* CsLuO2 (space group P21/m, no. 11), temperature: 300, carriers: holes, doping: 19: r²SCAN's bands with HSE06's correction to the gap (without spin-orbit coupling) theoretical electronic band gap of the bands employed 3.30 eV